First-principles data

Formula, Space group, System, Method, Remark, ¹³⁹La isotropic hyperfine coupling constant [MHz], ¹³⁹La dipolar hyperfine term A_dip (A∥ = A_iso + 2A_dip) [MHz]
hexagonal La₂O₃, "P-3m1, #164", "tin atom occupying a lanthanum lattice site, charge -2, spin 1/2, about C1 symmetry, nucleus: La with 7 O at 2.34 to 3.05 Å, 3.67 Å from the atom with the most spin", PBEsol on HSE06 geometries, this charge is never the stable one; the isotropic part lacks core polarization, 29.7, 5.08
monoclinic ZrO2, P21/c, "La on Zr's site next to Ta on Zr's site, charge +1, spin 1/2, about C1 symmetry, nucleus: La with 7 O at 2.24 to 2.46 Å, part of the defect, 4.42 Å from the atom with the most spin", PBEsol on HSE06 geometries, "hardly checked against measurements for such a metal; a lower, rearranged state exists; the isotropic part lacks core polarization", 61.8, 35.1